When 2H-ZnS (+2.4% uniaxial strain along [11-20], other dimensions held) is calculated with DFT (LDA), the strain energy E$_{s}$ is 4.507 meV per atom and the applied uniaxial stress (σ > 0 for tension) is 3.165 GPa.
When the Ir-Ni compound Ir$_{7}$Ni [C2/m] (+1.2% biaxial strain in the (100) plane) is calculated with PET-OMat-S (machine-learned potential), the strain energy E$_{s}$ is 8.006 meV per atom and the mean in-plane stress (negative in compression) is 7.364 GPa.
We ran MACE-MPA-0 (machine-learned potential) on B2 AuZn [Pm-3m] (+1.5% shear strain between [001] and [110]) and found that its strain energy E$_{s}$ is 0.467 meV per atom and its τ$_{shear}$ is 0.618 GPa.
We ran SCAN on the scandium indium gallium nitride ScInGaN$_{3}$ [P3m1] (-0.8% biaxial strain in the (10-10) plane) and found that its strain energy E$_{s}$ is 2.083 meV per atom and its mean in-plane stress (negative in compression) is -3.228 GPa.
We ran rev-vdW-DF2 on ordered Sn$_{0.5}$Ge$_{0.5}$Se$_{0.75}$Te$_{0.25}$ [Pm] (-0.8% uniaxial strain along [010]) and found that its strain energy E$_{s}$ is 0.321 meV per atom and its applied uniaxial stress (σ > 0 for tension) is -0.407 GPa.
When the La-Al-Ru compound LaAlRu [Imma] (+0.75% biaxial strain in the (001) plane) is calculated with PET-MAD-S 1.6 (machine-learned potential), the strain energy E$_{s}$ is 1.088 meV per atom and the mean in-plane stress (negative in compression) is 1.170 GPa.
When monoclinic GaAlO3 [C2/m] (+5.4% shear strain between [001] and [010]) is calculated with DFT-PBEsol, the strain energy E$_{s}$ is 5.062 meV per atom and the τ$_{shear}$ is 3.002 GPa.
We ran SevenNet-l3i5 (machine-learned potential) on the Fe-Pt-Ni compound FePtNi$_{2}$ [Pmm2] (+1.5% uniaxial strain along [100], other dimensions held) and found that its strain energy E$_{s}$ is 2.256 meV per atom and its applied uniaxial stress (σ > 0 for tension) is 3.824 GPa.
We ran rigid-ion Morse (force field) on ordered Sn$_{0.75}$Si$_{0.25}$O$_{2}$ [Immm] (+2.25% biaxial strain in the (001) plane, other dimensions held) and found that its strain energy E$_{s}$ is 18.37 meV per atom and its mean in-plane stress (negative in compression) is 11.17 GPa.
When β-ReCl$_{4}$ (+2% uniaxial strain along [001]) is calculated with PBE+D3(BJ), the strain energy E$_{s}$ is 0.271 meV per atom and the applied uniaxial stress (σ > 0 for tension) is 0.305 GPa.
We ran SevenNet-0+D3(BJ) (machine-learned potential) on the vanadium chromium aluminum oxide VCr$_{2}$AlO$_{6}$ [R3] (+2% biaxial strain in the (0001) plane, other dimensions held) (remark: not the ground state) and found that its strain energy E$_{s}$ is 10.99 meV per atom and its mean in-plane stress (negative in compression) is 8.557 GPa.
We ran PET-OMat-S (machine-learned potential) on the barium niobium oxide BaNb$_{3}$O$_{6}$ [R3m] (+0.5% uniaxial strain along [0001]) and found that its strain energy E$_{s}$ is 0.264 meV per atom and its applied uniaxial stress (σ > 0 for tension) is 1.288 GPa.
When rock-salt PbSe (+1% biaxial strain in the (001) plane) is calculated with DFT-r2SCAN, the strain energy E$_{s}$ is 2.294 meV per atom and the mean in-plane stress (negative in compression) is 1.305 GPa.
We ran Stillinger-Weber (force field) on CdHgTe2 [P3m1] (+1.8% shear strain between [11-20] and [1-100]) and found that its strain energy E$_{s}$ is 0.594 meV per atom and its τ$_{shear}$ is 0.311 GPa.
When the zirconium tantalum carbide ZrTaC$_{2}$ [P4/mmm] (+1.6% biaxial strain in the (001) plane, other dimensions held) is calculated with PET-MAD-S 1.6 (machine-learned potential), the strain energy E$_{s}$ is 11.31 meV per atom and the mean in-plane stress (negative in compression) is 9.040 GPa.
We ran GFN1-xTB (tight binding) on the titanium molybdenum sulfide TiMo$_{3}$S$_{8}$ [P$\bar{6}$m2] (-1% biaxial strain in the (0001) plane) (remark: doubtful: it relaxed to a cell whose proportions differ from the given one's by over 8%) and found that its strain energy E$_{s}$ is 2.013 meV per atom and its mean in-plane stress (negative in compression) is -1.925 GPa.
We ran EAM (force field) on Pt3NiAl4 [R3] (+0.5% biaxial strain in the (0001) plane) and found that its strain energy E$_{s}$ is 0.247 meV per atom and its mean in-plane stress (negative in compression) is 0.624 GPa.
When ordered GaP$_{0.5}$As$_{0.25}$Sb$_{0.25}$ [Amm2] (+3% uniaxial strain along [100]) is calculated with DFT-PBE, the strain energy E$_{s}$ is 6.319 meV per atom and the applied uniaxial stress (σ > 0 for tension) is 2.742 GPa.
When GeO2 [I-4m2] (-1% biaxial strain in the (100) plane) is calculated with DFT (LDA), the strain energy E$_{s}$ is 0.448 meV per atom and the mean in-plane stress (negative in compression) is -0.397 GPa.
When GeSiO4 [Cmmm] (+1.2% uniaxial strain along [001]) is calculated with rigid-ion Morse (force field), the strain energy E$_{s}$ is 1.606 meV per atom and the applied uniaxial stress (σ > 0 for tension) is 4.777 GPa.
When fluorite-type Al$_{2}$Pt (-2% biaxial strain in the (001) plane) is calculated with MEAM (force field), the strain energy E$_{s}$ is -33.65 meV per atom and the mean in-plane stress (negative in compression) is 9.386 GPa.
When Ti3Co3Ge2Si [P-62m] (-4.5% biaxial strain in the (0001) plane, other dimensions held) is calculated with DFT-PBEsol (remark: doubtful), the strain energy E$_{s}$ is 79.80 meV per atom.
When ordered Hf$_{0.25}$Ti$_{0.75}$N [R$\bar{3}$m] (-1% uniaxial strain along [0001]) is calculated with PET-MAD-S 1.6 (machine-learned potential), the strain energy E$_{s}$ is 0.947 meV per atom and the applied uniaxial stress (σ > 0 for tension) is -3.009 GPa.
When 2H-CuInO2 [P63/mmc] (-0.8% biaxial strain in the (11-20) plane) is calculated with PET-MAD-S 1.6+D3(BJ) (machine-learned potential), the strain energy E$_{s}$ is 1.459 meV per atom and the mean in-plane stress (negative in compression) is -2.192 GPa.